DFT (r2SCAN) gives decohesion between adjacent (11-20) planes in zirconium boride (P6/mmm) (in the AlB2 structure) (remark: this method missed its lab check; leaves out plastic flow and lattice trapping) a Griffith K_Ic for the least tough crack-front direction of 1.92 MPa m^0.5 and a Griffith fracture toughness K_Ic (max. over crack front orientations) of 1.95 MPa m^0.5.
DFT (r2SCAN) predicts that decohesion between adjacent (11-20) planes in zirconium (P63/mmc) (remark: this method missed its lab check; r2SCAN probably overstates the clean faces' magnetism; leaves out plastic flow and lattice trapping) has a Griffith K_Ic for the least tough crack-front direction of 0.64 MPa m^0.5 and a Griffith fracture toughness K_Ic (max. over crack front orientations) of 0.67 MPa m^0.5.